Computed values

We ran MACE-MPA-0+D3(BJ) (machine-learned potential) on orthorhombic BaSi$_2$ (space group Pnma) (under biaxial strain of +1.2% in the (100) plane) and found that its energy relative to the unstrained cell is 1.861 meV/atom and its mean in-plane stress, positive in tension is 0.861 GPa.

We ran non-SCC DFTB (tight binding) on high quartz (SiO$_2$) (-1.6% uniaxial deformation along [0001]) and found that its energy relative to the unstrained cell is 0.989 meV/atom and its uniaxial stress, positive in tension is -1.492 GPa.

When Ti3PtS8 (space group R-3m) (+4.5% biaxial strain in the (0001) plane, other dimensions held) is calculated with rev-vdW-DF2, the energy relative to the unstrained cell is 30.88 meV/atom and the mean in-plane stress, positive in tension is 5.499 GPa.

When Y2Pt6Al (space group C2/m) (-1.5% biaxial strain in the (001) plane) is calculated with PET-OMat-S (machine-learned potential), the energy relative to the unstrained cell is 7.178 meV/atom and the mean in-plane stress, positive in tension is -4.406 GPa.